Simulation summary

r²SCAN gives monoclinic SrCO3 (space group No. 11) a ΔEf of -2.47 eV atom⁻¹. Experiment gives SrCO3 (Pnma) a formation enthalpy of -1218.4 kJ/mol (298 K).
BLYP gives orthorhombic Hf2CuAl (space group No. 38) (remark: doubtful: it includes the strain energy of another functional's geometry) a ΔEf of -0.24 eV atom⁻¹.
GGA-PBEsol predicts that orthorhombic AlGa4N3O3 (space group No. 25) has a ΔEf of -1.28 eV atom⁻¹.
PET-OMAD-S (machine-learned potential) predicts that hexagonal BaSrAs2 (space group No. 187) has a ΔEf of -1.06 eV atom⁻¹.
HSE gives monoclinic TiWC (space group No. 8) (remark: doubtful: it includes the strain energy of another functional's geometry) a ΔEf of -0.54 eV atom⁻¹.
LDA gives orthorhombic In4GaP4Bi (space group No. 44) a ΔEf of -0.14 eV atom⁻¹.
r2SCAN+rVV10 predicts that trigonal ZnSbP (space group No. 156) has a ΔEf of 0.11 eV atom⁻¹.
HSE gives orthorhombic Ti3Ge4Si2 (space group No. 21) (remark: doubtful: it includes the strain energy of another functional's geometry) a ΔEf of -0.45 eV atom⁻¹.
HSE predicts that Ca2AgAl7 (space group P-4m2) (remark: doubtful: it includes the strain energy of another functional's geometry) has a ΔEf of -0.25 eV atom⁻¹.
HSE predicts that AgAlO2 (space group P63/mmc) (remark: doubtful: it includes the strain energy of another functional's geometry) has a ΔEf of -2.07 eV atom⁻¹.
HSE gives tetragonal Nb2Pt (space group No. 140) a ΔEf of -0.50 eV atom⁻¹.
HSE gives monoclinic Ti2V2N3 (space group No. 12) (remark: doubtful: it includes the strain energy of another functional's geometry) a ΔEf of -1.44 eV atom⁻¹.